When the reaction HfCl4 → HfCl3* + Cl* on bare Cu(110) (1.08 nm² cell, gas at 10 Pa) is calculated with transition-state theory on optB88-vdW//r²SCAN+rVV10 (remark: r2SCAN+rVV10 missed its lab check on sticking probabilities; the saddle may be that of another motion), the Arrhenius activation energy of the reaction from the adsorbed state at 250 °C is 0.54 eV, the common logarithm of the forward reaction rate coefficient (per second, from the adsorbed state) at 250 °C is 8.1, the log10 k$_r$ (reverse reaction, k$_r$ in s⁻¹) at 250 °C is 10.6 and the log10 of forward reaction events per site per second at 250 °C, disregarding the reverse reaction is 4.1. When an F atom (in F5Mo; bonded to Mo; F-Mo 1.90 Å; one of 4 alike) of the adsorbed product of the step N-H* + MoF6 → N-MoF5* + HF on (0001) face of beta-Si$_3$N$_4$ bearing 6.0 NH$_2$ and 6.0 NH species per square nanometre (surface coverage 0.67 nm⁻²) is calculated with HSE06 ΔSCF on r²SCAN+rVV10 geometries (remark: its lab check passed, but had no case like this; the product may have lower forms), the E$_B$(F 1s) (adsorbate-free surface E$_{vac}$ = 0, calibrated to one experimental line) is 687.85 eV. When the reaction OH* + OctSH → C8H17S* + H2O (OctSH = 1-octanethiol) on amorphous SiO2 with 4.1 OH per nm² (2.90 nm² cell) is calculated with r²SCAN+rVV10 (remark: one patch of a glass that a learned potential made; the slab has a lower form), the length of the new Si-S bond in the product is 2.09 angstrom. We ran transition-state theory on r²SCAN+rVV10 on the reaction O-H* + Hf(NEtMe)4 → O-Hf(NEtMe)3* + HNEtMe (Hf(NEtMe)4 = tetrakis(ethylmethylamido)hafnium) at a full inhibitor layer of (dimethylamino)trimethylsilane (bound by SiMe3(NMe2) + H* → SiC3H9* + C2H7N; 2.5 per nm²), less one molecule per cell, on amorphous HfO2 with 6.7 OH per nm² (1.19 nm² cell, gas at 10 Pa) (remark: not checked against measurements; crowded by its periodic images; one patch of a glass that a learned potential made; the top may be a constrained point on the way into the layer; with estimated vibrations) and found that its Arrhenius activation energy of the reaction from the adsorbed state at 250 °C is 0.49 eV, its log10 of the pre-exponential factor for the reaction from the adsorbed state in s⁻¹ at 250 °C is 8.0 and its common logarithm of the forward reaction rate coefficient (per second, from the adsorbed state) at 250 °C is 3.3.